CsBrF (I4/mmm), +1.5% equibiaxial strain in (001) | DFT (PBEsol) | lattice constant a 4.343 Å | lattice constant c 19.47 Å | density 4.193 g/cm³ | mean distance to the nearest neighbour 2.559 Å | shortest distance from F to its first shell of neighbours 2.406 Å | longest distance from F to its first shell of neighbours 2.406 Å
Zn₂Hg₃CdO₆ (P3m1), pressure: 12 GPa | r2SCAN meta-GGA | lattice constant a 3.232 Å | lattice constant c 18.23 Å | density 9.469 g/cm³ | mean distance to the nearest neighbour 2.004 Å | shortest distance from Hg to its first shell of neighbours 2.096 Å | longest distance from Hg to its first shell of neighbours 2.238 Å
TiHfS₄ (P-3m1), -2% equibiaxial strain in (0001) | PBE+D3(BJ) | lattice constant a 3.429 Å | lattice constant c 11.34 Å | density 5.098 g/cm³ | mean distance to the nearest neighbour 2.466 Å | shortest distance from S to its first shell of neighbours 2.425 Å | longest distance from S to its first shell of neighbours 2.506 Å
Si5Ge3Sn2 (R3m) | DFT (PBE) | lattice constant a 4.081 Å | lattice constant c 50.38 Å | density 4.085 g/cm³ | mean distance to the nearest neighbour 2.460 Å | shortest distance from Sn to its first shell of neighbours 2.581 Å | longest distance from Sn to its first shell of neighbours 2.624 Å